Computed values

Task: estimate the r2SCAN on HSE06 geometries result for an Al-for-Zr substitution neighboring a W-for-Hf substitution in HZO (Pc) (polar orthorhombic phase, Hf and Zr in alternate (001) planes, charge -2, spin 3/2, about C1 symmetry, nucleus: Zr with 7 O at 2.02 to 2.41 Å, 3.06 Å from the atom with the most spin) (remark: not checked against measurements).
Answer: C_Q(⁹¹Zr) 28.4 MHz

Task: estimate the hybrid DFT (HSE06) result for an Al-for-Zr substitution neighboring a C-for-O substitution in monoclinic zirconia (P2_1/c) (charge 0, spin 1/2, on the O site with 3 Zr at a mean 2.09 Å, about C1 symmetry, nucleus: Zr with 7 O at 2.06 to 2.29 Å and 1 C at 2.78 Å, 2.78 Å from the atom with the most spin) (remark: this charge is never the stable one).
Answer: C_Q(⁹¹Zr) -27.4 MHz, asymmetry parameter of the electric-field-gradient (EFG) tensor 0.43, N↑ − N↓ in the atom's Voronoi cell 0.043 electrons, atomic s spin population ρ_s (PAW sphere) 0.001 electrons, d-orbital spin population in the atom's PAW sphere 0.025 electrons and atomic f spin population ρ_f (PAW sphere) 0.001 electrons